First-principles data

[r²SCAN] ScSe (space group P63/mmc, no. 194): Re εr at 633 nm wavelength = -3.5, optical dielectric constant (imaginary part, 633 nm) = 6.0
[r²SCAN] CuSY3 (space group Pnma, no. 62): Re εr at 633 nm wavelength = -3.0, optical dielectric constant (imaginary part, 633 nm) = 12
[r²SCAN] AsNi2P (space group P21/c, no. 14): Re εr at 633 nm wavelength = -0.19, optical dielectric constant (imaginary part, 633 nm) = 22
[r²SCAN] Rh2Sn4Y3 (space group C2/m, no. 12): Re εr at 633 nm wavelength = 2.6, optical dielectric constant (imaginary part, 633 nm) = 19
[r²SCAN] GeNi7P2 (space group I4/mmm, no. 139): Re εr at 633 nm wavelength = -6.2, optical dielectric constant (imaginary part, 633 nm) = 17
[r²SCAN] IrNi3Zr4 (space group Pmm2, no. 25): Re εr at 633 nm wavelength = -0.75, optical dielectric constant (imaginary part, 633 nm) = 22
[r²SCAN] TiRhAs (space group P-62m): Re εr at 633 nm wavelength = 7.8, optical dielectric constant (imaginary part, 633 nm) = 19
[r²SCAN] AuMgPtZn (space group F-43m, no. 216): Re εr at 633 nm wavelength = -11, optical dielectric constant (imaginary part, 633 nm) = 6.8